LiAgCO3 [P1], P1 order with 67% unlike pairs / PBE+D3 (remark: doubtful: it includes the strain energy of another functional's geometry) / energy difference ΔE with respect to the P21 arrangement having 67% dissimilar-atom pairs: 7.156 meV atom⁻¹